Calculated properties

crystal & space group & method & κ_L along a at 300 K (BTE, r2SCAN) [W/mK] & κ_ph(300 K) parallel to b from the Peierls–Boltzmann equation at the r²SCAN level [W/mK] & κ_L,c(300 K) from DFT (r2SCAN) + phonon BTE [W/mK] & cutoff MFP giving half of the total lattice thermal conductivity at 300 K by the BTE with the r2SCAN meta-GGA [nm] & isotopically pure average lattice thermal conductivity at 300 K (r2SCAN, BTE) [W/mK] & proportion of heat-carrying phonon scattering due to four-phonon interactions in an r2SCAN BTE calculation at 300 K [%] \\
\hline
BaAl2O7B2 & R32, #155 & r2SCAN & 1.68 & 1.68 & 0.92 & 1.2 & 1.43 & 44.2 \\